Calculated properties

LAK on r²SCAN geometries gives an O atom (bonded to 4 In; 2.77 Å from the defect) at an O vacancy holding one H (charge +1; as H on metal; the missing O was bonded to 2 In and 2 Zn; nearest metals Zn at 1.8 Å, In at 2.1 Å, In at 2.3 Å, Zn at 2.5 Å and In at 3.1 Å) in amorphous In-Ga-Zn oxide (In:Ga:Zn = 1:1:2) (remark: such values missed their lab check; a learned potential made the glass) a quadrupole coupling C_Q of ¹⁷O of 4.32 MHz.

r2SCAN gives an O atom (bonded to 1 In and 2 Ga; to 2 In and 2 Ga without the defect; 3.85 Å from the defect) at interstitial H (charge -1; as a hydroxyl; nearest metals Zn at 2.3 Å, In at 2.5 Å, Zn at 2.5 Å, In at 2.6 Å and Ga at 2.7 Å) in amorphous In-Ga-Zn oxide (In:Ga:Zn = 2:1:2) (remark: such values missed their lab check; a learned potential made the glass; it may ionize in a larger cell; metals trap two of the electrons, and in HSE06 such forms are almost never as stable as charge +1; includes a lasting rearrangement of the glass; the sign means little, as η is near 1) a quadrupole coupling C_Q of ¹⁷O of 2.06 MHz and a field-gradient asymmetry η of 0.99.

r2SCAN gives an O atom (bonded to 4 In; 3.91 Å from the defect) at an O vacancy holding one H (charge +1; as H on metal; the missing O was bonded to 3 In and 1 Ga; nearest metals Ga at 1.8 Å, In at 2.2 Å, In at 2.3 Å, In at 2.3 Å and In at 3.4 Å) in amorphous In-Ga-Zn oxide (In:Ga:Zn = 5:1:3) (remark: such values missed their lab check; a learned potential made the glass) a quadrupole coupling C_Q of ¹⁷O of 2.63 MHz and a field-gradient asymmetry η of 0.80.

r2SCAN gives an O atom (bonded to 1 In and 3 Zn; 2.15 Å from the defect) at an O vacancy holding two H (charge +2; as one H on metal and a hydroxyl; the missing O was bonded to 3 In and 1 Zn; nearest metals Zn at 2.1 Å, In at 2.1 Å, In at 2.2 Å, In at 2.7 Å and Zn at 2.8 Å) in amorphous indium-zinc oxide (1:3 In:Zn) (remark: such values missed their lab check; a learned potential made the glass) a quadrupole coupling C_Q of ¹⁷O of 4.66 MHz and a field-gradient asymmetry η of 0.34.